At the r2SCAN meta-GGA level, LiBaErS3 (space group Cmcm) shows a hole effective mass along [001] of 0.61 mₑ, an a-axis hole mass mh,a of 1.3 mₑ and a mh* (∥ b) of 1.4 mₑ.
According to r2SCAN meta-GGA, K3IF8 (space group I4/mmm) has a hole effective mass in the ab plane of 7.2 mₑ and a hole effective mass along [001] of 46 mₑ.
At the r²SCAN+U level, CoF6NaRh (space group #149) shows a hole effective mass in the ab plane of 14 mₑ and a hole effective mass along [001] of 23 mₑ.
According to r2SCAN meta-GGA, Fe2S3Se (space group #6) has a mh at 20° to [100] of 0.58 mₑ, an effective mass of holes at 20° to the ab-plane normal of 1.4 mₑ and a mh* (∥ b) of 1.8 mₑ.